Simulation summary

When CdZnSe2 (space group P3m1) is calculated with DFT (PBEsol), the hole effective mass m$_h$* harmonically averaged over directions is 0.194 m0.
When Ca$_3$ZnO$_4$ (space group Pmm2, No. 25) is calculated with PBE0@PBE, the computed minimum vertical band gap is 4.468 eV.
We ran HSE06@PBE on In4Al4P4Sb3As (space group R3m) (+1% biaxial strain in the (0001) plane, other dimensions held) and found that its computed minimum vertical band gap is 0.699 eV.
We ran MACE-MPA-0 (machine-learned potential) on WSeTe (space group P$\bar{3}$m1, No. 164) (P$\bar{3}$m1-ordered, unlike-pair fraction 0%) (remark: doubtful: it includes the strain energy of another functional's geometry) and found that its E$_{form}$ is -0.30 eV atom⁻¹.